formula & symmetry & case & theory & lattice thermal conductivity κL [W/(m·K)] & isotope-pure lattice thermal conductivity (LTC) [W/(m·K)] & lattice thermal conductivity including grain-boundary scattering (100 nm grains) [W/(m·K)] & lattice thermal diffusivity [mm²/s] & isochoric heat capacity Cv [MJ/(m³ K)] & heat-capacity-weighted anharmonic linewidth-to-frequency ratio in percent \\
\hline
MgP & P4_2/mnm, tetragonal & evaluated at temperature T = 300 K & r2SCAN & 13 & 13 & 7.2 & 8.2 & 1.60 & 0.88 \\